Crystal; Symmetry; Theory; Result
hexagonal LaIrAl; P-62m, #189; DFT (r2SCAN); phonon-limited resistivity at 300 K 131.1 μΩ cm
As2S2Se; R-3m; PET-OMat-S+D3(BJ) (machine-learned potential); volume 21.0 Å³ per atom